First-principles data

cubic Y2O3 [Ia-3], interstitial H, charge +1 / r2SCAN (remark: such values missed their lab check, which had only other elements) / initial-state Y 3d core-level binding energy shift relative to the pristine crystal for an atom 2.3 Å from the defect center 0.32 eV / initial-state Y 3d core-level binding-energy shift relative to the perfect crystal, averaged over 2 atoms 2.7 Å from the defect center 0.38 eV / initial-state Y 3d core-level binding-energy shift relative to the perfect crystal, averaged over 2 atoms 3.1 Å from the defect center 0.26 eV / initial-state Y 3d core-level binding energy shift relative to the pristine crystal for an atom 3.2 Å from the defect center 0.24 eV / initial-state Y 3d core-level binding energy shift relative to the pristine crystal for an atom 3.7 Å from the defect center 0.54 eV